DFT-HSE06 gives ZrPdAg (space group #129) a DOS within ~0.4 eV of EF of 0.462 states/eV per atom.
rVV10 predicts that substitutional Pt on the vanadium site (Pt_V) in VTe2 (space group #164) (1 in 9) has a DOS within ~0.4 eV of EF of 0.723 states/eV per atom, a spin polarisation near the Fermi level of 48.57 %, a total spin moment per cell of 10.48 μ_B and a maximum site-projected spin moment of 1.469 μ_B.
r²SCAN+rVV10 predicts that ScNiSi3 (space group Cmmm) has a DOS within ~0.4 eV of EF of 0.236 states/eV per atom.
HSE03 predicts that ScNi6Ge4 (space group P-6m2) has a DOS within ~0.4 eV of EF of 0.400 states/eV per atom.
DFT-HSE06 gives a neutral Bi-on-Te antisite (Bi_Te) in La2BiTe (space group #141) (32-atom cell) a DOS within ~0.4 eV of EF of 0.357 states/eV per atom.
DFT-r2SCAN gives Cr substituting for Nb in TaNbC2 (space group P-6m2) (1 in 8) a DOS within ~0.4 eV of EF of 0.391 states/eV per atom, a spin polarisation near the Fermi level of 9.01 % and a maximum site-projected spin moment of 2.356 μ_B.
DFT-PBEsol gives Ag2CdAlTe4 (space group C2) a DOS within ~0.4 eV of EF of 0.496 states/eV per atom.
DFT-HSE06 gives a neutral Cu-on-Ga antisite (Cu_Ga) (site 3 of 3) in Ca2Ni3CuGa4 (space group #115) (30-atom cell) a DOS within ~0.4 eV of EF of 0.379 states/eV per atom.